When MgZn5Se6 in P3m1 is calculated with GW (G0W0 from HSE06), the calculated smallest direct gap is 3.077 eV. We ran HISS on rhombohedral Zn5S2Se2Te in R3m, rhombohedral and found that its calculated smallest direct gap is 1.660 eV. When orthorhombic Ca4MgTe5 in Immm, orthorhombic is calculated with HISS, the calculated smallest direct gap is 3.035 eV. When rhombohedral RbBaSrO6Br in R3m, rhombohedral (cell parameters taken from RbBaSrO6I) is calculated with DFT (r2SCAN) (remark: doubtful: two programs disagree under PBEsol), the calculated smallest direct gap is 1.466 eV. We ran hybrid DFT (HSE06) on Mg2ScTaO6 in R3 (+0.75% biaxial strain in the (0001) plane) and found that its calculated smallest direct gap is 6.243 eV. We ran DD-r2SCANH on CuAu-ordered In0.5Ga0.5P in P-4m2, tetragonal (uniaxially strained by +0.5% along [001]) and found that its calculated smallest direct gap is 1.790 eV. In the lab, unstrained In0.5Ga0.5P (alloy, F-43m) shows a band gap of 1.9 eV (298 K, direct, random alloy (disordered Ga/In)). We ran GW (G0W0 from PBEsol) on monoclinic Rb2YScSe4 in P2/m, monoclinic (+2.4% axial strain along [001] at fixed cross-section) and found that its calculated smallest direct gap is 3.042 eV. We ran DFT (r2SCAN) on C6N6O3 in P63/m and found that its calculated smallest direct gap is 2.651 eV. When NaCl-type CaTe (at a pressure of 1.5 GPa) is calculated with HISS, the calculated smallest direct gap is 3.862 eV. When tetragonal SrMgS2 in P4/mmm, tetragonal is calculated with rMGGAC, the calculated smallest direct gap is 2.824 eV. We ran hybrid DFT (HSE06) on rhombohedral MgAl2HfO6 in R3, rhombohedral (cell parameters taken from MgSc2HfO6) and found that its calculated smallest direct gap is 5.720 eV. When trigonal BiGa2Al3As6 in P3m1, trigonal is calculated with HISS, the calculated smallest direct gap is 1.040 eV and the hole mass (harmonic mean over directions) is 0.637 m_e. We ran hybrid DFT (HSE06) on rhombohedral ZnSnN2 in R-3m, rhombohedral and found that its calculated smallest direct gap is 2.155 eV. We ran DD-r2SCANH on InAlP2 in P3m1 (at 4 GPa) and found that its calculated smallest direct gap is 2.799 eV. Measurements on Al0.5In0.5P (alloy, F-43m) find a smallest direct gap of 2.61 eV (film, 6e+17 carriers per cm³, p-type cladding layer in laser structure, photoreflectance). We ran RS-DDH on tetragonal ordered AlAs0.25Sb0.75 in P-4m2, tetragonal (uniaxially strained by +1% along [100]) and found that its calculated smallest direct gap is 1.350 eV. When cubic RhBiSe in P2_13, cubic is calculated with HISS, the calculated smallest direct gap is 1.284 eV. We ran hybrid DFT (HSE06) on BeMg4SSe4 in R3m and found that its calculated smallest direct gap is 3.596 eV, its hole mass (harmonic mean over directions) is 0.644 m_e, its shear modulus (Hill average) is 19.78 GPa, its Young's modulus (Hill average) is 52.94 GPa, its elastic constant C11 is 82.89 GPa and its elastic constant C12 is 39.70 GPa. We ran hybrid DFT (HSE06) on cubic MgScIrGe in F-43m, cubic and found that its calculated smallest direct gap is 1.210 eV. When rhombohedral LaZnPO in R-3m, rhombohedral (cell parameters taken from YZnPO) is calculated with r2SCAN-L, the calculated smallest direct gap is 1.626 eV. Experimentally, unstrained LaZnPO (P4/nmm) has a band gap of 1.5 eV (approximate). We ran HISS+SOC on monoclinic RbKP2F8 in C2, monoclinic (cell parameters taken from RbKAs2F8) and found that its calculated smallest direct gap is 7.164 eV. We ran AM05 on trigonal Cd3SSe2 in P3m1, trigonal and found that its calculated smallest direct gap is 0.629 eV. We ran SCAN0 on B2CO in I-42d (at 5 GPa) and found that its calculated smallest direct gap is 6.081 eV. We ran TASK on Cd4HgS4Te in Imm2 (-1% biaxial strain in the (001) plane) and found that its calculated smallest direct gap is 1.347 eV. When monoclinic Ga4N3P in Pm, monoclinic is calculated with hybrid DFT (HSE06), the calculated smallest direct gap is 0.484 eV. When tetragonal Ga5NP4 in I-4, tetragonal (cell parameters taken from Al5NP4) is calculated with RS-DDH, the calculated smallest direct gap is 2.225 eV. When rhombohedral ZnAlSbTe in R3m, rhombohedral (uniaxially strained by +2% along [1-100]) is calculated with hybrid DFT (HSE06), the calculated smallest direct gap is 1.903 eV. We ran DFT-PBEsol on rhombohedral ordered Mg0.5Cd0.5Se in R3m, rhombohedral (uniaxially strained by -3.6% along [0001]) and found that its calculated smallest direct gap is 1.194 eV. When trigonal BaMgAg2V2O8 in P-3, trigonal (uniaxially strained by +0.75% along [1-100]) is calculated with hybrid DFT (HSE06), the calculated smallest direct gap is 4.679 eV, the energy relative to the unstrained cell is 0.235 meV/atom and the uniaxial stress, positive in tension is 0.750 GPa. We ran PBEsol+D3(BJ) on LiLaNBr in R3m and found that its calculated smallest direct gap is 2.292 eV. When LiZnP in F-43m is calculated with GW (G0W0 from PBE), the calculated smallest direct gap is 2.479 eV. We ran evGW0@PBEsol on cubic SrPdF6 in Fm-3m, cubic (cell parameters taken from CaPdF6) and found that its calculated smallest direct gap is 7.148 eV. We ran DFT (LDA) on tetragonal BaInGaTe4 in P-42m, tetragonal and found that its calculated smallest direct gap is 0.675 eV.